Calculated properties

At the binary-encounter-Bethe (BEB) theory on G0W0 levels//ωB97X-D3(BJ) level, gaseous GaH3(py) (name: trihydrido(pyridine)gallium) (remark: not checked against measurements) shows a total electron-impact ionization cross section at 10 eV of 0.0660 Å², a total electron-impact ionization cross section at 12 eV of 0.997 Å², a total electron-impact ionization cross section at 15 eV of 2.90 Å², a total electron-impact ionization cross section at 20 eV of 6.52 Å², a total electron-impact ionization cross section at 30 eV of 11.9 Å² and a total electron-impact ionization cross section at 50 eV of 16.3 Å². At the binary-encounter-Bethe (BEB) theory on G0W0 levels//ωB97X-D3(BJ) level, gaseous NiHI (name: hydridoiodonickel) (remark: not checked against measurements) shows a total electron-impact ionization cross section at 10 eV of 0.0931 Å², a total electron-impact ionization cross section at 12 eV of 1.02 Å², a total electron-impact ionization cross section at 15 eV of 2.61 Å², a total electron-impact ionization cross section at 20 eV of 4.74 Å², a total electron-impact ionization cross section at 30 eV of 7.31 Å² and a total electron-impact ionization cross section at 50 eV of 8.99 Å². According to binary-encounter-Bethe (BEB) theory on G0W0 levels//ωB97X-D3(BJ), gaseous CF2CFCF2 (name: pentafluoroallyl radical) (remark: not checked against measurements) has a total electron-impact ionization cross section at 10 eV of 0.116 Å², a total electron-impact ionization cross section at 12 eV of 0.287 Å², a total electron-impact ionization cross section at 15 eV of 0.645 Å², a total electron-impact ionization cross section at 20 eV of 1.75 Å², a total electron-impact ionization cross section at 30 eV of 4.85 Å² and a total electron-impact ionization cross section at 50 eV of 8.44 Å². According to binary-encounter-Bethe (BEB) theory on G0W0 levels//ωB97X-D3(BJ), gaseous ZrCl3(NEt2) (name: trichloro(diethylamido)zirconium) (remark: not checked against measurements) has a total electron-impact ionization cross section at 10 eV of 0.0745 Å², a total electron-impact ionization cross section at 12 eV of 0.515 Å², a total electron-impact ionization cross section at 15 eV of 3.81 Å², a total electron-impact ionization cross section at 20 eV of 10.5 Å², a total electron-impact ionization cross section at 30 eV of 19.6 Å² and a total electron-impact ionization cross section at 50 eV of 26.9 Å². According to binary-encounter-Bethe (BEB) theory on G0W0 levels//ωB97X-D3(BJ), gaseous GeCl2(OMe) (name: dichloro(methoxo)germanium) (remark: not checked against measurements) has a total electron-impact ionization cross section at 10 eV of 0.0449 Å², a total electron-impact ionization cross section at 12 eV of 0.267 Å², a total electron-impact ionization cross section at 15 eV of 1.97 Å², a total electron-impact ionization cross section at 20 eV of 5.36 Å², a total electron-impact ionization cross section at 30 eV of 10.1 Å² and a total electron-impact ionization cross section at 50 eV of 13.9 Å². At the binary-encounter-Bethe (BEB) theory on G0W0 levels//ωB97X-D3(BJ) level, gaseous Cd(OH) (name: hydroxocadmium) (remark: not checked against measurements) shows a total electron-impact ionization cross section at 10 eV of 0.214 Å², a total electron-impact ionization cross section at 12 eV of 0.706 Å², a total electron-impact ionization cross section at 15 eV of 1.50 Å², a total electron-impact ionization cross section at 20 eV of 2.78 Å², a total electron-impact ionization cross section at 30 eV of 4.81 Å² and a total electron-impact ionization cross section at 50 eV of 6.60 Å². According to binary-encounter-Bethe (BEB) theory on G0W0 levels//ωB97X-D3(BJ), gaseous SiH(NMe2) (name: (dimethylamido)hydridosilicon) (remark: not checked against measurements) has a total electron-impact ionization cross section at 10 eV of 0.432 Å², a total electron-impact ionization cross section at 12 eV of 1.25 Å², a total electron-impact ionization cross section at 15 eV of 2.64 Å², a total electron-impact ionization cross section at 20 eV of 5.49 Å², a total electron-impact ionization cross section at 30 eV of 9.37 Å² and a total electron-impact ionization cross section at 50 eV of 12.2 Å². According to binary-encounter-Bethe (BEB) theory on G0W0 levels//ωB97X-D3(BJ), gaseous CFClBr (name: bromochlorofluoromethyl radical) (remark: not checked against measurements) has a total electron-impact ionization cross section at 10 eV of 0.0488 Å², a total electron-impact ionization cross section at 12 eV of 0.257 Å², a total electron-impact ionization cross section at 15 eV of 1.37 Å², a total electron-impact ionization cross section at 20 eV of 3.50 Å², a total electron-impact ionization cross section at 30 eV of 6.64 Å² and a total electron-impact ionization cross section at 50 eV of 9.34 Å².